Within transition-state theory on rev-vdW-DF2//r2SCAN+rVV10 (no better than guessing on published processes), the initial uptake of bis(ethylcyclopentadienyl)ruthenium after the inhibitor (dimethylamino)trimethylsilane (100 Pa; a layer with a one-molecule gap in each cell wherever it stays, which leaves SiOCH with none) on Ru(0001), with a full layer of H in fcc hollows versus methylated amorphous SiO2 (a model of SiOCH), with 2.8 Si-CH3 and 1.4 OH per nm² (precursor at 10 Pa) (remark: this method missed its lab check on sticking probabilities; first steps on ideal surfaces, not a film's selectivity; one patch of a glass that a learned potential made; the slab may have a lower form; this approach missed its lab check on selectivity; uptake on H-covered Ru may be too high; uptake on SiOCH may be too high) is found to have a log10 of the uptake rate on H-covered Ru over that on SiOCH (250 °C) of 4.6 and a log10 of the uptake rate on H-covered Ru over that on SiOCH (350 °C) of 3.2.